First-principles data

Calculations on a neutral Ti monovacancy (site 2 of 2) in NbWTi₂O₈ (Cmm2) (relative to the pure elements, supercell of 24 atoms) with DFT (PBEsol) yield an E<sub>f</sub> of 3.52 eV.
Calculations on a neutral Ga antisite on the Si site in Pt<sub>2</sub>GaSi (P2<sub>1</sub>/m, no. 11) (32-atom host supercell, chemical potentials taken from the elemental phases) with DFT (r2SCAN) yield an E<sub>f</sub> of 0.13 eV.